Compound & Space group & Functional & Remark & Energy relative to the P4/ncc structure [meV/atom] \\
\hline
WSe3 & P6/mmm & PW91 & doubtful: it includes the strain energy of another functional's geometry & 264.3 \\
hexagonal WO3 & P6/mmm, No. 191 & DFT (r2SCAN) & doubtful: it includes the strain energy of another functional's geometry & 38.75 \\